Computed values

compound  symmetry  system  method  remark  result
monoclinic As2Se3  P21/c  Nb on As's site, on the 4e site with 3 Se neighbours at a mean 2.43 Å  r2SCAN+rVV10 with HSE06 band edges  such peaks were too low in GaN  photoluminescence peak energy for radiative recombination of a conduction-band electron with the defect in charge state +1 0.84 eV
α-cristobalite SiO2(101) slab with 4.9 Si–H units per nm²  -  one impact of a neutral 25 eV Ar atom, incident along the surface normal, on a trajectory passing 0.66 Å from the H atom 0.8 Å above the top and 1.16 Å from the Si atom 0.5 Å below the top, substrate at 0 K, at the moment of maximum force on the projectile  r2SCAN molecular dynamics  one trajectory, not a mean  projectile force F_proj 17.4 eV/Å; rNN(projectile–O) 1.86 Å; signed depth of the projectile from the uppermost host atom (positive downward) 0.03 Å
heterobilayer of HfSSe over GaSe, AbbA BcA stacked, with the HfSSe layer's Se, Hf and S planes in that order going up  -  stacking notation starts at the bottom, capitals mark anions, common in-plane lattice imposed on the layers  DFT (LDA)  not checked against measurements  perpendicular distance between facing atomic planes of neighbouring layers 2.994 Å; out-of-plane potential difference (top minus bottom, in vacuum) -44.4 mV; in-plane rigid-layer mode frequency 15.5 cm-1; wavenumber of the rigid-layer breathing mode 29.4 cm-1
VCl4 + H2O2 → V(OOH)Cl3 + HCl (gas-phase protonolysis)  -  -  transition-state theory with Eckart tunneling on ωB97M-V//ωB97X-D3(BJ)  this method missed its lab check on rates  decadic logarithm of the fraction of reactive collisions in the infinite-pressure limit at 100 °C -8.3; decadic logarithm of the fraction of reactive collisions in the infinite-pressure limit at 200 °C -7.6; decadic logarithm of the fraction of reactive collisions in the infinite-pressure limit at 300 °C -7.1; decadic logarithm of the fraction of reactive collisions in the infinite-pressure limit at 400 °C -6.7
W(NtBu)2(NMe2)2 adsorbed on bare Si0.5Ge0.5(100), with buckled dimers (p(2×2))  -  not dissociated, surface concentration 0.41E14 cm-2  r2SCAN+rVV10  partly dissociated, with a bond stretched by over 18%; one random arrangement of the alloy  adsorption-induced change in vacuum level, ΔE_vac -1.09 eV
Mo3Al  Pm-3n  vacancy-mediated Ga diffusion, begun from Ga on an Mo site and an Mo vacancy, lowest pair configuration with Ga relocated to an Al site  DFT (r2SCAN)  not checked against measurements; an upper bound; activation energies built on it missed their lab check  migration barrier in all three dimensions 3.33 eV; E_saddle,max (solute hops) − E_min (solute–vacancy pair) 2.08 eV
Cl_ad on free-standing ML 2H-WS2 at 4% tensile biaxial strain  -  -  hybrid DFT (HSE06)  such sites, shapes and spins missed their lab check  net spin polarization N_↑ − N_↓ in the +1 charge state 0.0 μB; shortest Cl–S interatomic distance at charge +1 2.01 Å; Δz of Cl above the outermost atomic plane (q = +1) 1.87 Å; QB(Cl) at q = +1 -0.15 e; net spin polarization N_↑ − N_↓ in the 0 charge state 1 μB; shortest Cl–S interatomic distance at charge 0 2.49 Å
the gas-phase dissociative electron attachment e⁻ + Hf(OMe)4(py) → Hf(OMe)4⁻ + pyridine  -  py: pyridine  r2SCAN-D4//ωB97X-D3(BJ)  not checked against measurements  thermochemical threshold at 0 K 1.28 eV
a shorted capacitor of polar (Pca21) Hf0.5Zr0.5O2 (001) between O-ended RuO2(100) electrodes  -  8 cation planes thick, ordered alloy, rutile RuO2 strained to fit the film, abrupt single-domain model, polarization counted from cubic fluorite, with 1/2 N added for each outermost cation at its top interface, polarized away from the top interface  HSE06 band edges on the r2SCAN+rVV10 line-up  this method missed its lab check; sensitive to spin  electron Schottky barrier height with polarization pointing away from the interface 3.82 eV; Schottky barrier for electrons ΦBn (P toward the contact) 2.49 eV; hole barrier height for polarization directed away from the interface 1.92 eV; Φp (P pointing toward the interface) 3.26 eV
GaN(0001), with three F for every four top Ga atoms, after replacing 1.9 N per nm² by 3 F each  -  reaction N(surface) + 3 HF(g) → 3 F(surface) + NH3(g), 1.05 nm² cell  r2SCAN+rVV10  not checked against measurements; the polar slab has an unscreened field  integral reaction energy at this coverage, averaged from zero coverage -3.03 eV; mean reaction energy between 1.0 nm⁻² and this coverage -2.71 eV
NH3 on acac-precovered Mo(110) (2.3 acac/nm²)  -  1.75 nm² cell, acac: acetylacetonate  optB88-vdW//rev-vdW-DF2  the same calculation in rev-vdW-DF2 missed its lab check on clean surfaces; the layer has a lower arrangement that the search missed  adsorption energy E_ads (negative = bound) -1.14 eV
single Ge interstitial in amorphous SiO2 containing one OH group for every six Si atoms  -  +2 charge state, Fermi level at the middle of the gap, averaged over supercells using the most stable site in each  PBEsol on r2SCAN geometries  not checked against measurements; the glass is a bond-switching model  E_sol vs. bulk Ge 2.75 eV; E_sol vs. isolated Ge atom -1.40 eV